Task: estimate the DD-PBE0 on HSE06 geometries result for a vacant N site in zinc-blende BN (charge +2, spin 1/2, about Td symmetry, nucleus: B with 4 N at 1.54 to 1.61 Å, 2.39 Å from the atom with the most spin, mean of 12 alike).
Answer: ¹¹B isotropic HFCC 3.76 MHz, ¹¹B anisotropic hyperfine constant b (A∥ = a + 2b) 0.73 MHz, nuclear quadrupole coupling constant of ¹¹B 0.77 MHz and spin density integrated over the atom's Voronoi cell 0.005 electrons

Task: estimate the r²SCAN + T-matrix and Boltzmann transport result for a P-on-N substitution in wurtzite AlN (P6₃mc, no. 186) (neutral, averaged over directions) (remark: this method missed its lab check).
Answer: defect concentration giving ΔκL/κL,0 = −10% at room temperature 7.3e+18 cm⁻³ and defect concentration giving ΔκL/κL,0 = −50% at room temperature 1.3e+20 cm⁻³

Task: estimate the optB88-vdW//rev-vdW-DF2 result for Hf(NH)Br₂* → Hf(HBr)NBr* on Hf/N-terminated HfN(100) (remark: this method puts whole depositions too far uphill; the program warned about an electronic state).
Answer: reaction energy at infinite separation of the adsorbed species 2.91 eV

Task: estimate the HSE06 + one-dimensional multiphonon theory result for Pb on Hf's site in monoclinic HfO2 (P21/c) (net spin 0 μB at charge 0 and 1 μB at charge -1) (remark: one charge is never the lowest (negative U); from an extrapolated curve; such values missed their lab check badly, and real capture can be far faster).
Answer: direct nonradiative multiphonon electron capture cross section at room temperature, initial charge state 0 1.9e-17 cm², direct nonradiative multiphonon electron capture cross section at T = 150 K, initial charge state 0 1.2e-17 cm², direct nonradiative multiphonon electron capture cross section at T = 450 K, initial charge state 0 4.3e-17 cm², electron trapping coefficient at room temperature via direct multiphonon emission, trap charge state 0 prior to capture 1.8e-10 cm³/s and Eσ for electron capture near 300 K, initial charge state q = 0 0.04 eV

Q: What does r2SCAN meta-GGA give for a Zn-on-Si substitution in β-Si₃N₄ (net spin 2 μB at charge 0 and 1 μB at charge -1) (remark: from an extrapolated curve; such barriers missed their lab check, and real ones can be far lower)?
A: The classical barrier for hole capture at charge state -1 (configuration-coordinate diagram) is 0.00 eV and the Marcus barrier height for hole trapping at the defect with charge -1 is 0.00 eV.

Task: estimate the rev-vdW-DF2 result for the reaction Mo(CH2CHCH2)Cp(CO)2* → Mo(CH2CHCH)Cp(CO)2* + H* on Mo(110) precovered with 1.7 CH2CHCH2 per nm² (1.75 nm² cell) (remark: this method missed its lab check on clean surfaces' barriers).
Answer: ETS relative to the gas-phase reactant -4.32 eV and change in transition-state energy from the clean surface, with both energies relative to the gas 0.06 eV

Q: What does r²SCAN+rVV10//rev-vdW-DF2 give for the loss of one F atom from adsorbed Al(C₂H₅)F to the Al/Ir-terminated IrAl(110) surface, leaving Al(C₂H₅)* and F* (remark: this method puts whole depositions too far uphill)?
A: The reaction energy at infinite separation of the adsorbed species is 0.95 eV.

Task: estimate the PBE0-D3(BJ)//ωB97X-D3(BJ) result for the reaction SbHF₂(g) → SbF₂(g) + H(g) (remark: not checked against measurements).
Answer: bond dissociation energy at 0 K 2.59 eV

Task: estimate the ωB97M-V//ωB97X-D3(BJ) result for gaseous AlH3(SMe2) (name: (dimethyl sulfide)trihydridoaluminium) (remark: not checked against measurements).
Answer: IE_v 9.98 eV, adiabatic IE 8.83 eV, adiabatic electron affinity (optimised anion fragmented but still loosely held together) 0.40 eV and VDE of the anion (dissociated into weakly bound fragments) 3.91 eV

Q: What does transition-state theory on r²SCAN+rVV10 give for the reaction O-H* + Ru(tmm)(CO)3 → O-Ru(CO)3(tmm·H)* (Ru(tmm)(CO)3 = tricarbonyl(trimethylenemethane)ruthenium) at a full inhibitor layer of benzotriazole (bound by benzotriazole + OH* → C6H4N3* + H2O; 2.1 per nm²), less one molecule per cell, on OH-terminated amorphous SiO₂ (4.1 OH nm⁻²) (1.45 nm² cell, gas at 10 Pa) (remark: not checked against measurements; a lower path may exist; one patch of a glass that a learned potential made; the reference layer relaxed to a lower form; the slab has a lower form; with estimated vibrations)?
A: The activation energy of the reaction from the adsorbed state, from the local Arrhenius slope at 250 °C is 1.48 eV, the log10 of the prefactor of the reaction from the adsorbed state in s⁻¹ at 250 °C is 13.0, the log10 of the forward rate constant from the adsorbed state (s⁻¹) at 250 °C is -1.3, the log10(k_rev/s⁻¹) at 250 °C is -0.6 and the log10(r_fwd / s⁻¹) per site at 250 °C, reverse reaction neglected is -8.7.

Q: What does transition-state theory on HSE06-D3(BJ)//r²SCAN+rVV10 give for the reaction Ru(C6H6)(chd) → C12H13Ru* + H* (by C-H scission; Ru(C6H6)(chd) = (benzene)(1,3-cyclohexadiene)ruthenium) on OH-terminated a-WO₃ (4.1 OH/nm²) as a model for tungsten native oxide (1.46 nm² cell, gas at 10 Pa) (remark: r2SCAN+rVV10 missed its lab check on sticking probabilities; a lower path may exist; one patch of a glass that a learned potential made; the product can fall back, so it assumes a further step that takes 1 s; with estimated vibrations)?
A: The log₁₀ of the net reaction rate per surface site (s⁻¹) at 150 °C, side reactions ignored is -17.2, the log₁₀ of the net reaction rate per surface site (s⁻¹) at 250 °C, side reactions ignored is -16.9, the log₁₀ of the net reaction rate per surface site (s⁻¹) at 350 °C, side reactions ignored is -16.7 and the log₁₀ of the net reaction rate per surface site (s⁻¹) at 450 °C, side reactions ignored is -16.5.

Task: estimate the PBE0-D3(BJ)//ωB97X-D3(BJ) result for gas-phase SiH₃⁺ formation via e⁻ + Si(SiH₃)F → SiF + SiH₃⁺ + 2e⁻ (remark: not checked against measurements).
Answer: thermochemical threshold at 0 K 10.57 eV

Task: estimate the transition-state theory on rev-vdW-DF2//r²SCAN+rVV10 result for the reaction [C2H3O2]* + Ru(tmm)(CO)3 → [C2H3O2]Ru(tmm)(CO)2* + CO (Ru(tmm)(CO)3 = tricarbonyl(trimethylenemethane)ruthenium) at a full inhibitor layer of acetic acid (bound by AcOH → C2H3O2* + ½ H2; 6.8 per nm²) on bare cobalt(0001) (1.47 nm² cell, gas at 10 Pa) (remark: not checked against measurements; the separated products may be too high; with estimated vibrations).
Answer: Arrhenius activation energy for product desorption into the gas phase at 250 °C 0.23 eV and log10(k_des/s⁻¹) of the gaseous product at 250 °C 12.4

Task: estimate the r2SCAN meta-GGA result for the three-layer twin on (111) in SiC (F-43m, no. 216) (both faces together, repeated every 53 Å) (remark: not checked against measurements).
Answer: calculated reference band gap, defect-free bulk 1.723 eV

Task: estimate the DD-PBE0 result for a V_O+2H complex in a-InGaZnO (In:Ga:Zn = 2:1:1) (remark: a learned potential made the glass; not checked against measurements; a larger cell would probably lower r2SCAN's barrier at some sites).
Answer: standard deviation σ over sites of the smallest single-jump barrier from two H on metal atoms to molecular H₂ in the 0 charge state 0.24 eV

Q: What does HSE06 (relaxed in HSE06) give for an interstitial H2 molecule in amorphous In-Ga-Zn oxide (In:Ga:Zn = 4:1:1) (mean over sites beside voids, Fermi level at the conduction band minimum, against H2 gas) (remark: a learned potential made the glass; not checked against measurements)?
A: The formation energy of intact H₂ in charge state 0 is 0.26 eV.